DFT results

interstitial Si near the interface of Si4O5N2 on Si(001), 0.3 Å into the amorphous Si4O5N2 from interface 1, bonded to 1 N + 3 Si at charge +2, bonded to 1 O + 2 Si at charge -2 by TASK (remark: one site in one model; shallow levels aren't counted) -> single stable charge state over the full range of E$_{F}$ in the Si gap 0.00 e
SiO2 on Si(001) (model 3), Si dangling bond (backed by three Si, a centre of the Pb family) with added OH near the interface, 0.9 Å into the Si from interface 1 by TASK (remark: one site in one model; shallow levels aren't counted; a lower structure may be missing; includes a wider rearrangement of the stack) -> single stable charge state over the full range of E$_{F}$ in the Si gap 0.00 e
near-interface Si vacancy bearing 2 H atoms in the Si$_{3}$N$_{4}$/Si(001) stack, 1.2 Å from interface 1 on the Si side by TASK (remark: one site in one model; shallow levels aren't counted; includes a wider rearrangement of the stack) -> single stable charge state over the full range of E$_{F}$ in the Si gap 0.00 e
Si dangling bond (backed by two Si and one O) with Sb in place of the Si near the interface of La-doped HfO2/SiO2 on Si(001), distance from interface 4 0.4 Å, within Si, underside (001) face adjoining SiO$_{2}$ by HSE06 hybrid DFT (remark: one site in one model; shallow levels aren't counted) -> single stable charge state over the full range of E$_{F}$ in the Si gap 0.00 e
Zr on Si's site near the interface of Hf0.5Zr0.5O2/SiO2 on Si(001), 0.4 Å into the amorphous SiO2 from interface 3, the second interface of SiO2 with Hf0.5Zr0.5O2, at a site bonded to 4 O by HSE06 hybrid DFT (remark: one site in one model; shallow levels aren't counted) -> single stable charge state over the full range of E$_{F}$ in the Si gap 0.00 e
O-vacancy defect near the interface between Al$_{2}$O$_{3}$ and Si(001), 2.3 Å deep in a-Al$_{2}$O$_{3}$ on the lower Si(001) face, interface 2, 3 Al neighbours by r2SCAN meta-GGA (remark: one site in one model; shallow levels aren't counted; a lower structure may be missing) -> single stable charge state over the full range of E$_{F}$ in the Si gap 2 e
interstitial O near the Si(001)/Si$_{2}$N$_{2}$O interface, 2.6 Å from interface 2 in a-Si$_{2}$N$_{2}$O, bonded to 3 Si for q = 0 and to 3 Si for q = -2 by HISS (remark: one site in one model; shallow levels aren't counted) -> single stable charge state over the full range of E$_{F}$ in the Si gap 0.00 e
V_O near the interfaces of a ZrO$_{2}$/SiO$_{2}$ bilayer on Si(001), 0.4 Å into the a-SiO$_{2}$ layer from interface 3, its second interface with ZrO$_{2}$, bonded to 1 Si and 2 Zr by r2SCAN meta-GGA (remark: one site in one model; shallow levels aren't counted) -> single stable charge state over the full range of E$_{F}$ in the Si gap 0.00 e